DFT results

Ba3SbBO3 (space group P63/mmc) by r²SCAN => B0 48 GPa